crystal; case; method; remark; result
amorphous In-Ga-Zn oxide (In:Ga:Zn = 1:3:2); "In atom (bonded to 6 O; 3.84 Å from the defect) at interstitial H (charge -1; as a hydroxyl; nearest metals Zn at 2.4 Å, Zn at 2.4 Å, Zn at 2.4 Å, Ga at 2.6 Å and In at 2.7 Å)"; DFT-r2SCAN; "such values missed their lab check, which had only other elements; a learned potential made the glass; metals trap two of the electrons, and in HSE06 such forms are almost never as stable as charge +1; includes a lasting rearrangement of the glass; the sign means little, as η is near 1"; "C_Q(¹¹⁵In) 190 MHz; η (EFG) 0.98"
Ga-Zn-O in the amorphous phase (Ga:Zn at. ratio 1:1); "Zn atom (bonded to 4 O; to 5 O without the defect; 2.26 Å from the defect) at an O vacancy (charge 0; the missing O was bonded to 2 Ga and 1 Zn; nearest metals Ga at 1.5 Å, Ga at 1.6 Å, Zn at 2.3 Å, Zn at 3.3 Å and Ga at 3.6 Å)"; HSE06 on r²SCAN geometries; "such values missed their lab check; a learned potential made the glass"; ⁶⁷Zn NQCC (C_Q) 22.3 MHz
bare C54-TiSi2(001); "surface Ti atom (bonded to 8 Si, and to N of the adsorbate; 0.1 Å above the adsorbate-free surface's top heavy atom) beside reacted HfCp(NMe2)3 (split into C6H18HfN3 (on Si and Ti) and C5H5 (on Ti)), coverage 0.64 per nm²"; r²SCAN ΔSCF on r²SCAN+rVV10 geometries; "its lab check passed, but had no case like this; the thin slab distorts; the surface is metastable, as it has a lower form; other products may be lower"; "E_B(Ti 2p3/2) − E_B(substrate Ti 2p3/2) 0.61 eV; Ti 2p3/2 BE shift from the substrate line (initial-state part only) 0.89 eV; relaxation contribution to the Ti 2p3/2 chemical shift with respect to the substrate peak -0.28 eV"
the aqueous cleavage of the Si-N bond of Si(OH)F2-NHSiH3 (a cluster model of silicon nitride) by H3PO4 with H3O⁺; 3 further explicit waters, etchant at 1 mol/L, its parts already together, an alternative to the lowest path found, associative path; ωB97M-V/C-PCM//B3LYP-D4; "this method missed its lab check; rough, as a constrained structure stands in for a saddle; ωB97M-V's Si-N barriers are far below those from measured etch rates"; activation free energy at 25 °C (largest rise from the reactants or any earlier minimum) 56.7 kJ/mol
*Si2H6 + *F → *SiH3SiH2 + *HF on the mixed Si/Ti-terminated Ti5Si3(0001) surface; -; optB88-vdW//rev-vdW-DF2; "the same calculation in rev-vdW-DF2 missed its lab check; the program warned about an electronic state; a much lower path may exist"; barrier height from the separately adsorbed reactants 2.96 eV
amorphous In-Ga-Zn-O (In:Ga:Zn = 3:1:2); "H atom (neighbours Zn at 1.65 Å (which has 3 O), Zn at 1.87 Å (3 O); nearest O at 2.39 and 2.74 Å) at an O vacancy with one H 2.8 Å away (charge -1; as H on metal; the missing O was bonded to 2 In, 1 Ga and 1 Zn; the metals nearest to the vacant site are In at 1.5 Å, In at 2.1 Å, Zn at 2.2 Å, Ga at 2.2 Å and Ga at 3.4 Å)"; DFT-r2SCAN; "such values missed their lab check, which had only other elements; a learned potential made the glass; metals trap two of the electrons, and in HSE06 such forms are almost never as stable as charge +1"; "NQCC C_Q for ²H 0.048 MHz; η (EFG) 0.47"
bare β-Ga2O3(010); reaction Ga(dmae)3* + 3 H* (on O) → Ga vacancy holding 3 H + Ga(dmae)3(g) (dmae = 2-dimethylaminoethoxide) at a top Ga atom (originally bonded to 3 O), 1.37 nm² cell; HSE06-D3(BJ)//r²SCAN+rVV10; "not checked against measurements; a state may be metastable; crowded by its periodic images; the surface is metastable, as it has a lower form"; energy to desorb the etch product 5.04 eV
Nb,N-codoped polar orthorhombic ZrO2 (Pca2₁) with Nb on 6.25% of cation sites and N on 3.12% of anion sites; at zero stress, one Zr30Nb2O62N2 SQS realization, spatially uniform switching, roles of polar and spacer layers exchanged; HSE06 on r²SCAN+rVV10 geometries; "not checked against measurements; the band's highest image may be no saddle; may be too low, as this method's own top may lie elsewhere; another path to the same state is lower"; polarization switching barrier 34.9 meV per formula unit